{"formula": "wurtzite GaN alloyed with Be at 8.33% of the metal sites and O at 8.33% of the non-metal sites", "case": "zero external stress, random alloy modelled by one Ga44Be4N44O4 SQS", "xc": "r2SCAN meta-GGA", "remark": "the same calculation in r2SCAN+rVV10 missed its lab check", "ion-clamped dielectric constant perpendicular to c": 5.16, "high-frequency relative permittivity ε_∞ along c": 5.30}
{"formula": "scandium-doped wurtzite GaN (33.3% of cation sites)", "case": "(0001) epitaxial film, -2% biaxial strain, alloy modeled by one Ga32Sc16N48 SQS", "xc": "DFT-LDA", "remark": "the same calculation in r2SCAN+rVV10 missed its lab check", "ion-clamped dielectric constant perpendicular to c": 6.10, "high-frequency relative permittivity ε_∞ along c": 6.32}